Computed values

## Ta (Im3̄m), random substitution of tantalum by iodine, 6.0 per 100 lattice sites, atoms at rest, averaged over directions
PBEsol + Kubo-Greenwood results
ρ_res: 42.4 μΩ cm
ratio of residual resistivity ρ_0 to defect content: 7.1 μΩ cm per % of sites